First-principles data

PET-OMat-S (machine-learned potential) run on 1T-TaS2 (space group P-3m1) (remark: doubtful: it includes the strain energy of another functional's geometry) finished: energy relative to the Fmm2 structure = 13.74 meV/atom